| Compound | Space group | Case | Functional | μ_Cr in the PAW sphere at defect charge state q = -3 [Bohr magnetons] |
|---|---|---|---|---|
| cristobalite-like germanium(IV) selenide | I4̄2d | Cr_Ge | r2SCAN+rVV10 | 2.75 |